DFT results

formula & system & theory & remark & lower bound on log10(r$_{uptake}$ on Cu(111) / r$_{uptake}$ on SiO$_{2}$) at 150 °C & lower bound on log10(r$_{uptake}$ on Cu(111) / r$_{uptake}$ on SiO$_{2}$) at 250 °C & upper bound on log10 of the uptake-rate ratio, Cu(111) to SiO$_{2}$, at 150 °C & upper bound on log10 of the uptake-rate ratio, Cu(111) to SiO$_{2}$, at 250 °C \\
\hline
clean (111) surface of copper in comparison with amorphous SiO$_{2}$ bearing 4.1 OH per square nanometer & initial uptake of HfCl4 after the inhibitor (dimethylamino)trimethylsilane (100 Pa; a full layer wherever it stays), p$_{precursor}$ = 10 Pa & transition-state theory on r²SCAN+rVV10 (no better than guessing on published processes) & this method missed its lab check on sticking probabilities; first steps on ideal surfaces, not a film's selectivity; one patch of a glass that a learned potential made; the limits are for a further step that takes 1 s or no time; the slab has a lower form; this approach missed its lab check on selectivity; uptake on SiO2 may be too high & 10.7 & 6.5 & 13.7 & 12.0 \\